Calculated properties

r2SCAN meta-GGA gives the (10-12) surface of GaZr4N3 (P63/mmc) a work function φ of 3.05 eV.
r2SCAN+rVV10 gives a (001)-oriented surface of CaScBi (I4/mmm) a work function φ of 2.14 eV.
GGA-PBEsol gives a (150)-oriented surface of LaAgSi2 (Cmcm) a work function φ of 3.80 eV.
DFT-LDA predicts that a (121)-oriented surface of Ni3B (Pnma) (no spin) has a work function φ of 5.40 eV.
GGA-PBEsol gives the (11-22) surface of Ta5N6 (P63/mcm) a work function φ of 4.21 eV.
r2SCAN meta-GGA gives a (100)-oriented surface of Rh2P (Fm-3m) a work function φ of 4.94 eV.
r2SCAN meta-GGA predicts that the (30-31) surface of Fe3GaSi2 (P6/mmm) has a work function φ of 4.55 eV.
r2SCAN meta-GGA predicts that the (110) surface of W5Pt3 (Cmmm) has a work function φ of 4.66 eV.
r2SCAN+rVV10 gives a (111)-oriented surface of TiPt2Cu (P4/mmm) a work function φ of 4.87 eV.
r2SCAN meta-GGA predicts that a (103)-oriented surface of RuRh2 (I4/mmm) has a work function φ of 5.08 eV.
r2SCAN meta-GGA gives a (0001)-oriented surface of MoNiP8 (P-31c) (no spin) a work function φ of 4.70 eV.
r2SCAN meta-GGA gives a (10-10)-oriented surface of Tc3Co (P63/mmc) a work function φ of 4.68 eV.
r2SCAN meta-GGA gives a (130)-oriented surface of CaIrO3 (Cmcm) a work function φ of 3.76 eV.
r2SCAN meta-GGA predicts that a (11-2)-oriented surface of TiNb5C4 (C2/m) has a work function φ of 3.92 eV.
r2SCAN meta-GGA gives a (101)-oriented surface of Y2Ir2Ge (C2/c) a work function φ of 3.63 eV.
r2SCAN meta-GGA gives a (110)-oriented surface of AcZn (Pm-3m) a work function φ of 2.97 eV.
r2SCAN meta-GGA gives a (211)-oriented surface of Zr2N (P42/mnm) a work function φ of 3.15 eV.
r2SCAN meta-GGA predicts that a (310)-oriented surface of Nb4NiSi (P4/mcc) (no spin) has a work function φ of 4.04 eV.
r2SCAN meta-GGA gives a (001)-oriented surface of Er2Os2Al (Immm) a work function φ of 2.39 eV.
r2SCAN meta-GGA predicts that a (107)-oriented surface of Fe5Pt4 (I4/mmm) has a work function φ of 4.75 eV.
GGA-PBEsol gives a (110)-oriented surface of Nb3B2 (P4/mbm) a work function φ of 3.69 eV. Measurements on Nb3B2 (P4/mbm) find a work function of 3.35 eV (extrapolated to 0 K from linear high-temperature dependence).
r2SCAN meta-GGA predicts that a (102)-oriented surface of Sc2NbCrC3 (C2/m) has a work function φ of 3.50 eV.
r2SCAN meta-GGA gives a (112)-oriented surface of ZrCrSi (Pnma) a work function φ of 4.17 eV.
RPBE predicts that a (10-17)-oriented surface of AgSnSe2 (R-3m) has a work function φ of 4.65 eV.